Simulation summary

MnGaAl₂ (I4/mmm, tetragonal), neutral vacant manganese site (Va_Mn), manganese-rich environment by DFT (r2SCAN) -> energy of formation 1.20 eV
GdHI₂ (P6₃/mmc, hexagonal) by r2SCAN+rVV10 -> heat of formation -1.39 eV per atom
Si₂Se (Cmcm, orthorhombic) by optB86b-vdW -> elongation of the Wulff shape 1.15, flatness of the equilibrium crystal shape 4.173, fractional area of the dominant set of symmetry-equivalent faces on the Wulff polyhedron 71 %, weighted surface energy γ̄ (Wulff shape) 0.39 J/m2, formation energy of a 5 nm nanoparticle -0.047 eV per atom, particle sphericity from the Wulff construction 0.64
Li2VSiO5 (P4/nmm) by r2SCANh -> computed energy gap 3.15 eV
La₂ZnTiO₆ (P2₁/c, monoclinic), (111) facet by DFT (r2SCAN) -> γ_surf 1.12 J/m2
Ca2CeO4 (Pbam) by a calculation of effective masses (r2SCAN on HSE06's structure, without spin-orbit coupling) -> splitting between the lowest and next conduction bands at the conduction band minimum 0.00 eV, closest approach in energy of the top valence band to the next lower band around the VBM 0.03 eV, lowest hole effective mass in any crystal direction 3.06 mₑ, m_h* along the heaviest direction 3.74 mₑ, energy separation between the VBM and the opposite-spin valence band edge 0.00 eV, vertical energy spacing from the valence band edge to the next band below 0.21 eV
Y₃Zr₂N₄ (C2/m, monoclinic), (201) facet by DFT (r2SCAN) -> WF 2.80 eV
Hf₄AuC₂N (R3̄m, rhombohedral), copper in an interstitial position (Cuᵢ) by DFT (PBEsol) -> Cu binding energy (one added atom) -0.67 eV, effective volume of one added copper atom 10.9 Å^3, change in total magnetization of the cell upon insertion of one Cu atom 0.00 μB
BaPb₃O₄ (P3̄m1, trigonal) by r2SCAN+rVV10 -> volume 24.0 A^3/atom
In₇CrSi₄F₂₄ (P4̄3m, cubic) by PBE0 -> heat of formation -2.62 eV per atom
monoclinic GeAs (C2/m) by r2SCAN+rVV10 -> volume 23.6 A^3/atom
CsLu3Cu2Te6 (P-3m1), neutral Cu vacancy, Cu-rich by r2SCAN+rVV10 -> energy of formation -0.49 eV